DFT results

## PdCoO2 delafossite, substitutional Rh on the Pd site, 1 in 7
LDA+U results
near-Fermi-level density of states (DOS, window half-width ≈ 0.4 eV): 0.259 states/eV per atom

## Cr3Si-type Mo3Sn, substitutional Mn on the Sn site, 1 in 8
r²SCAN results
near-Fermi-level density of states (DOS, window half-width ≈ 0.4 eV): 0.544 states/eV per atom
spin polarization near the Fermi level: -1.22 %
total magnetic moment per cell: 3.469 μ_B
max. atomic spin moment m_s: 3.548 μ_B